Computed values

Calculations on BiCuPdS3 in P212121 (carriers: holes, per-atom: 0.1) with DFT (PBEsol) yield a critical temperature for superconductivity with p-type doping of 0.1 holes per atom of 1.0 K, a superconducting T_c from an anisotropic calculation at a hole concentration of 0.1 per atom of 1.1 K, an e-ph coupling parameter with 0.1 electrons removed per atom of 0.47 and an ω_log at 0.1 holes/atom of 11.4 meV.